{"compound": "BiNaF₄", "space_group": "I4₁/a, tetragonal", "method": "r²SCAN, averaged at 300 K", "average effective mass of holes [m_e]": 4.46}
{"compound": "RbBiO3", "space_group": "Pm-3m", "method": "DFT (PBEsol)", "Allen–Dynes logarithmic average frequency [meV]": 10.8, "London magnetic penetration depth of the defect-free crystal [nm]": 104, "ξ0 (clean limit) [nm]": 16, "spread of SC gap Δ(k) over the FS [%]": 94, "twice the first moment of the Eliashberg function α²F(ω) [meV²]": 238}
{"compound": "ZnMnBaP₂", "space_group": "I-4m2, tetragonal", "method": "r2SCAN meta-GGA", "E_form [eV atom⁻¹]": -0.93}
{"compound": "Y2Au2Sn", "space_group": "P42/mnm", "method": "PBEsol, harmonic", "softest optical mode frequency at q = 0 in GGA-PBEsol (negative if unstable) [1/cm]": 42, "PBEsol maximum zone-center phonon frequency without the nonanalytic term [1/cm]": 191, "PBEsol-calculated frequency of the lowest-lying cell-doubling phonon (negative for an unstable mode) [1/cm]": 36, "largest imaginary phonon frequency from PBEsol (shown as negative, 0 if none) [1/cm]": 0, "maximum lattice vibrational frequency at the PBEsol level [1/cm]": 191, "⟨ωph⟩ from PBEsol [1/cm]": 104}
{"compound": "FeTl₃I₂F₄", "space_group": "P4/mmm, tetragonal", "method": "r2SCAN meta-GGA", "remark": "or more", "electron effective mass in the heaviest direction [m_e]": 50, "largest principal effective mass of holes [m_e]": 50}
{"compound": "SrBaS₂", "space_group": "R-3m, rhombohedral", "method": "DD-r²SCANH with spin-orbit coupling", "computed band gap Eg [eV]": 3.96}
{"compound": "ZrSnF6", "space_group": "R-3", "method": "r2SCAN meta-GGA", "ρ_calc [g/cm^3]": 3.28, "decomposition energy ΔEd (compound minus competing phases) [meV/atom]": 82, "cohesion energy [eV atom⁻¹]": 5.13, "observed": "ZrSnF6 (phase not stated): density = 4.21 g/cm³ (298 K)"}
{"compound": "PbK₂H₂S₃", "space_group": "P1, triclinic", "method": "HSE06 hybrid DFT", "computed band gap Eg [eV]": 2.79}
{"compound": "Cs2TeS2", "space_group": "Cmc21", "method": "DD-RSH-CAM with spin-orbit coupling", "computed smallest vertical gap relative to the band gap Eg, both from DD-RSH-CAM [eV]": 0.03}
{"compound": "Rh₂SrBP", "space_group": "P4/nmm, tetragonal", "method": "anisotropic Eliashberg theory in r²SCAN", "anisotropic Migdal–Eliashberg critical temperature Tc calculated with r²SCAN [K]": 2.2}
{"compound": "ZnAuHfLi", "space_group": "F-43m, cubic", "method": "r2SCAN meta-GGA", "average volume per atom [Å3/atom]": 16.0}
{"compound": "AcPd3", "space_group": "R-3m", "method": "phonons alone in r²SCAN, at 300 K", "r2SCAN electron mean free path at 300 K [nm]": 6.9}